{"formula": "m-hafnium oxide", "case": "Sc dopant on a Hf site next to a F dopant on an O site (ScHf–FO), charge -1, spin 1/2, on the O site with 3 Hf at a mean 2.08 Å, about C1 symmetry, nucleus: Hf with 7 O at 2.07 to 2.24 Å, 3.22 Å from the atom with the most spin", "xc": "HSE06 hybrid DFT", "remark": "hardly checked against measurements for such a metal; the orbital term is left out, and may be large; the isotropic part lacks core polarization", "principal ¹⁷⁷Hf hyperfine value (smallest in size) [MHz]": -7.15, "principal ¹⁷⁷Hf hyperfine value (middle in size) [MHz]": -23.3, "principal ¹⁷⁷Hf hyperfine value (largest in size) [MHz]": -25.2}